Simulation summary

SOGGA predicts that Na3K3SbAs2H3 (R3) (remark: doubtful: it includes the strain energy of another functional's geometry) has a mixing energy relative to KNaSbH and KNaAsH in the P3m1 structure of 2.502 meV/atom.